{"compound": "reaction Ru(C2H5)Cp(CO)2* + O* → Ru(C2H4)Cp(CO)2* + OH* on Ru(0001) precovered with 7.5 O per nm²", "system": "periodic surface cell of 1.59 square nanometres", "method": "r²SCAN+rVV10//rev-vdW-DF2", "remark": "the same calculation in rev-vdW-DF2 missed its lab check on clean surfaces' barriers; an adsorbed state may be short-lived", "activation barrier from the separately adsorbed reactants [eV]": 1.62}
{"compound": "the reaction MoCp(CO)2(NO)* + O* → Mo(cyclo[CCHCHCHCH])(CO)2(NO)* + OH* on Mo(110)", "method": "r²SCAN+rVV10//rev-vdW-DF2", "remark": "the same calculation in rev-vdW-DF2 missed its lab check; a much lower path may exist; further bonds break past the saddle", "activation barrier from the separately adsorbed reactants [eV]": 2.70}
{"compound": "CHCHCHCHCCHC + O → CCHCHCHCCHC + OH reaction with all species adsorbed on Rh(111)", "method": "rev-vdW-DF2", "remark": "this method missed its lab check", "activation barrier from the separately adsorbed reactants [eV]": 1.43}